Calculated properties

* K3LiBr4 in R-3c, element: Li: the Bethe-Salpeter equation for an X-ray absorption spectrum (on r2SCAN's bands) Bethe–Salpeter Li 1s photoabsorption cross section at the lowest-energy peak 7.60 Mb
* MgS2 in Pnnm: HSE computed smallest direct gap 3.06 eV
* Ti3N2Se in P-6m2: r²SCAN formation energy from the elements -1.52 eV/atom
* Y3MgN in Pm-3m: r²SCAN formation energy from the elements -0.83 eV/atom
* HBO2 in Pna21: r²SCAN shear modulus 72 GPa, E 163 GPa
* Li6BeO4 in P42/nmc, (201) face: r²SCAN IP 4.15 eV
* Sc2Ta2C3N in I4/mmm: r²SCAN imaginary part of the interband dielectric function averaged over 800–2500 nm 6.9, ⟨σ_abs⟩/V over the 700–1350 nm band for a small sphere in H₂O 11.5 μm² per μm³, ⟨σ_abs⟩/V over the 400–700 nm band for a small sphere in H₂O 11.2 μm² per μm³
* NdCr19O48 in R3, temperature: 300: Boltzmann equation in r2SCAN+U r2SCAN+U average phonon linewidth-to-frequency ratio at 300 K 4.4 %
* CaB2C14 in Imm2: r²SCAN bulk modulus K 105 GPa
* LiGa3N3H in P3m1, (0001) surface: r²SCAN (remark: may be polar) surface energy per unit area 1.22 J/m^2
* Sr4Mg2B3C9O15N9 in R3: HSE computed smallest direct gap 5.91 eV, mass per unit volume 3.33 g/cm3
* Ca4MgAl10C10 in R3m: r²SCAN bulk modulus K 133 GPa
* CaGa2O4 in P212121: GGA-PBEsol computed smallest direct gap 2.68 eV
* La3Sc2Ga3O12 in Ia-3d: HSE computed electronic band gap 5.02 eV
* Na2InAlSn4 in P21: HSE computed smallest direct gap 0.96 eV
* MgHg3As16 in P21: r²SCAN average volume per atom 25.1 Å³ per atom
* CsBe2SbF8 in P-3, (10-10) face: r2SCAN+rVV10 IP 7.89 eV
* CrTiO3 in R-3: r²SCAN bulk modulus K 226 GPa
* CoNb2O6 in P42/mnm: r2SCAN+U (remark: without LO-TO splitting) highest phonon wavenumber at q = 0 (without LO–TO splitting) 858 1/cm
* Ba2CdTaO6 in Fm-3m, (100) face: r²SCAN surface energy per unit area 1.09 J/m^2
* Zn2Ni3O8 in C2/m: r2SCAN's bands fitted to HSE06's (with spin-orbit coupling) E_CBM − E_VBM of the bands used (HSE06+SOC) 2.32 eV
* ScAl16N17 in Cmc21: HSE computed electronic band gap 4.36 eV
* Pb2HfTiO6 in R3m: HSE computed smallest direct gap 3.95 eV, computed E_g (with SOC) 3.68 eV, mass per unit volume 9.19 g/cm3, energy relative to competing phases 39 meV atom⁻¹
* DyBi2O4I in P4/mmm: Meep, on r2SCAN with the gap of HSE06 wire grid polarizer contrast ratio at 193 nm 28.4 dB, optical transmission through the wire-grid polarizer (WGP) at 193 nm 28 %